First-principles data

hybrid DFT (HSE06) predicts that As3 Bi1 Ca3 Mg6 Sb2 (space group P31m, no. 157) has an energy of formation of -0.91 eV/atom.